LaAuGe (No. 187) | r²SCAN | Bader volume averaged over La sites 22.5 Å³ | Bader volume averaged over Au sites 27.0 Å³ | Bader volume averaged over Ge sites 22.9 Å³
Ni3RhGe4 (Pm) | r²SCAN | Bader volume averaged over Ni sites 12.0 Å³ | Bader volume averaged over Rh sites 16.3 Å³ | Bader volume averaged over Ge sites 14.5 Å³
Cs2RbOCl (No. 63) | r2SCAN+rVV10 | Bader volume averaged over Cs sites 38.3 Å³ | Bader volume averaged over Rb sites 29.3 Å³ | Bader volume averaged over O sites 20.7 Å³ | Bader volume averaged over Cl sites 35.6 Å³
Pd14CuIn (Amm2) | r²SCAN | Bader volume averaged over Pd sites 15.3 Å³ | Bader volume averaged over Cu sites 11.8 Å³ | Bader volume averaged over In sites 14.1 Å³
C16H14Cu2I2N4S2 (No. 14) | r2SCAN+rVV10 | Bader volume averaged over Cu sites 16.6 Å³ | Bader volume averaged over C sites 9.5 Å³ | Bader volume averaged over N sites 14.3 Å³ | Bader volume averaged over H sites 6.0 Å³ | Bader volume averaged over S sites 25.7 Å³ | Bader volume averaged over I sites 42.3 Å³
PrCuPb (No. 194) | r²SCAN | Bader volume averaged over Pr sites 22.6 Å³ | Bader volume averaged over Cu sites 19.2 Å³ | Bader volume averaged over Pb sites 32.9 Å³
NbW3Mo6 (No. 11) | r²SCAN | Bader volume averaged over Nb sites 14.3 Å³ | Bader volume averaged over W sites 16.8 Å³ | Bader volume averaged over Mo sites 15.8 Å³
Hf2Pd5Pt5 (No. 12) | r²SCAN | Bader volume averaged over Hf sites 11.6 Å³ | Bader volume averaged over Pd sites 15.3 Å³ | Bader volume averaged over Pt sites 17.8 Å³
La4CoCd (No. 216) | r²SCAN | Bader volume averaged over La sites 28.9 Å³ | Bader volume averaged over Co sites 24.7 Å³ | Bader volume averaged over Cd sites 32.1 Å³
Mn2RuSn (No. 119) | r²SCAN | Bader volume averaged over Mn sites 12.2 Å³ | Bader volume averaged over Ru sites 19.0 Å³ | Bader volume averaged over Sn sites 18.3 Å³
Ti2NbGa3 (No. 65) | r²SCAN | Bader volume averaged over Ti sites 11.5 Å³ | Bader volume averaged over Nb sites 16.9 Å³ | Bader volume averaged over Ga sites 18.1 Å³
Ni4GeSi (No. 62) | r²SCAN | Bader volume averaged over Ni sites 11.3 Å³ | Bader volume averaged over Ge sites 13.5 Å³ | Bader volume averaged over Si sites 10.1 Å³
CeAgVO5 (No. 15) | r²SCAN | Bader volume averaged over Ag sites 22.8 Å³ | Bader volume averaged over Ce sites 16.1 Å³ | Bader volume averaged over V sites 7.7 Å³ | Bader volume averaged over O sites 17.3 Å³
BiPt3O6 (Cmmm) | r²SCAN | Bader volume averaged over Bi sites 16.8 Å³ | Bader volume averaged over Pt sites 15.8 Å³ | Bader volume averaged over O sites 10.5 Å³
BiRhSe (No. 198) | r²SCAN | Bader volume averaged over Bi sites 23.4 Å³ | Bader volume averaged over Rh sites 18.1 Å³ | Bader volume averaged over Se sites 22.2 Å³
C14H12ClN3OS (No. 2) | r2SCAN+rVV10 | Bader volume averaged over C sites 9.6 Å³ | Bader volume averaged over H sites 5.5 Å³ | Bader volume averaged over O sites 17.3 Å³ | Bader volume averaged over N sites 14.2 Å³ | Bader volume averaged over S sites 29.5 Å³ | Bader volume averaged over Cl sites 31.0 Å³
BaAuI6 (P-1) | r2SCAN+rVV10 | Bader volume averaged over Ba sites 28.7 Å³ | Bader volume averaged over Au sites 27.0 Å³ | Bader volume averaged over I sites 44.3 Å³
CsRbHg2F8 (No. 82) | r²SCAN | Bader volume averaged over Cs sites 34.6 Å³ | Bader volume averaged over Rb sites 25.4 Å³ | Bader volume averaged over Hg sites 17.2 Å³ | Bader volume averaged over F sites 15.1 Å³
TiNb2Te4 (No. 12) | r²SCAN | Bader volume averaged over Ti sites 12.3 Å³ | Bader volume averaged over Nb sites 16.3 Å³ | Bader volume averaged over Te sites 31.9 Å³
Ce3B2N4 (No. 71) | r²SCAN | Bader volume averaged over Ce sites 17.7 Å³ | Bader volume averaged over B sites 5.3 Å³ | Bader volume averaged over N sites 13.2 Å³
ScMgNi4 (No. 216) | r²SCAN | Bader volume averaged over Sc sites 10.7 Å³ | Bader volume averaged over Mg sites 5.7 Å³ | Bader volume averaged over Ni sites 15.5 Å³
BaLaNi4Si2 (P-6m2) | r²SCAN | Bader volume averaged over Ba sites 27.7 Å³ | Bader volume averaged over La sites 22.6 Å³ | Bader volume averaged over Ni sites 15.6 Å³ | Bader volume averaged over Si sites 18.1 Å³
Y3Mg3Pd2Zn (P-62m) | r²SCAN | Bader volume averaged over Y sites 17.8 Å³ | Bader volume averaged over Mg sites 8.8 Å³ | Bader volume averaged over Pd sites 38.4 Å³ | Bader volume averaged over Zn sites 40.7 Å³
ScZrAg6 (No. 25) | r²SCAN | Bader volume averaged over Sc sites 11.3 Å³ | Bader volume averaged over Zr sites 14.7 Å³ | Bader volume averaged over Ag sites 19.9 Å³